{"compound": "BaCaCo2F8", "space_group": "P-1", "method": "HSE06", "sizes of the largest moments within atomic spheres (Co) [μB]": 2.61}
{"compound": "CaFeTi2O6", "space_group": "P42/nmc", "method": "HSE06", "sizes of the largest moments within atomic spheres (Fe) [μB]": 3.43}
{"compound": "Tl3Ni2PaO6", "space_group": "C2/m", "method": "HSE06", "sizes of the largest moments within atomic spheres (Ni) [μB]": 1.71}
{"compound": "TaIrZnO6", "space_group": "P4_2nm, No. 102", "method": "HSE06", "sizes of the largest moments within atomic spheres (Ir) [μB]": 0.85, "sizes of the largest moments within atomic spheres (O) [μB]": 0.16}
{"compound": "MnRa2Br6", "space_group": "P2_1/c, No. 14", "method": "HSE06", "sizes of the largest moments within atomic spheres (Mn) [μB]": 4.54}
{"compound": "Rb2KCrI6", "space_group": "R-3", "method": "HSE06", "sizes of the largest moments within atomic spheres (Cr) [μB]": 3.19}
{"compound": "beta-K2SO4-type rubidium tetrachlorocobaltate", "method": "HSE06", "sizes of the largest moments within atomic spheres (Co) [μB]": 2.58}
{"compound": "MgNi2P2O8", "space_group": "C2/c, No. 15", "method": "HSE06", "sizes of the largest moments within atomic spheres (Ni) [μB]": 1.73}